DFT results

## α-cristobalite SiO2(101) surface with 4.9 single silanol groups per nm², band of the O-H stretch of weakly hydrogen-bonded OH bonded to Si (the higher in wavenumber of 2 such; 2 modes per cell) at the reacting site before the step O-SiMe3* + WF6 → O-WF5* + SiMe3F (earlier: SiMe3(NMe2) binds at O-H and loses NMe2 as HNMe2), 1.6 nm² cell
r2SCAN+rVV10 results
avg. bond length (stretching bonds): 0.965 Å
Cartesian interatomic force constant along the bond: 48.6 eV/Å²
H···O hydrogen bond distance: 2.42 Å